Computed values

According to r²SCAN ΔSCF on r²SCAN+rVV10 geometries, a surface O atom (bonded to 2 H and Zn; donating an H bond to O; 0.6 Å above the adsorbate-free surface's top heavy atom) beside reacted TaCl5 (split into Cl4Ta (on O and Zn) and Cl (on Zn)) on hydroxylated wurtzite ZnO(0001), with 5.6 bridging OH per nm² (coverage 0.92 per nm²) (remark: its lab check passed, but had no case like this; the slab has an unscreened polarization field; other products may be lower) has a final-state (screening) part of the O 1s shift (relative to the substrate's own line) of 1.98 eV.